hybrid DFT (HSE06) gives Au4In7Bi [P-43m, no. 215] a density of states within about 0.4 eV of the Fermi level of 0.303 states/eV per atom.